r2SCAN + one-dimensional multiphonon theory with HSE06 coupling gives Pd incorporated on the Ga sublattice in wurtzite GaN (P6$_{3}$mc) (total magnetic moment 3 μB for q = 0 and 2 μB for q = -1) (remark: other routes probably dominate; such values missed their lab check badly, and real capture can be far faster) a hole-capture cross section of the -1 charge state at room temperature, direct multiphonon process of 1.5e-20 cm². HISS + one-dimensional multiphonon theory with HSE06 coupling gives a vacant Hf site in monoclinic HfO$_{2}$ (P2$_{1}$/c) (net magnetization 0 μB (q = -2), 1 μB (q = -3), metastable geometry for q = -2) (remark: one charge is never the lowest (negative U); a lower electronic state was found; the carrier changes its orbital on the way; one vibration describes it poorly; the host also self-traps holes; other routes probably dominate; such values missed their lab check badly, and real capture can be far faster) a hole-capture cross section of the -3 charge state at room temperature, direct multiphonon process of 1.3e-17 cm². DD-r2SCAN + one-dimensional multiphonon theory with HSE06 coupling gives Pd incorporated on the Si sublattice in beta-Si$_{3}$N$_{4}$ (total magnetic moment 2 μB for q = 0 and 3 μB for q = -1) (remark: the spin is unsure; other routes probably dominate; such values missed their lab check badly, and real capture can be far faster) a hole-capture cross section of the -1 charge state at room temperature, direct multiphonon process of 2.7e-18 cm². r2SCAN + one-dimensional multiphonon theory with HSE06 coupling gives Ge at an interstitial site in diamond cubic Si (net magnetization 1 μB (q = +1), 0 μB (q = 0), metastable geometry for q = +1) (remark: one charge is never the lowest (negative U); one vibration describes it poorly; from an extrapolated curve; other routes probably dominate; such values missed their lab check badly, and real capture can be far faster) a direct nonradiative multiphonon electron capture cross section at room temperature, initial charge state +1 of 1.6e-16 cm².